At the HSE06 hybrid DFT level, NaNbWO6 (P-42_1m, no. 113) (-1% biaxial strain in the (001) plane) shows a theoretical Eg (direct) of 3.933 eV, a strain-induced change in total energy of 2.461 meV atom⁻¹ and an average in-plane stress (σxx + σyy)/2 (tensile > 0) of -2.918 GPa.
According to HSE06 hybrid DFT, HfRuGe (P-62m, no. 189) has a theoretical Eg of 0.00 eV.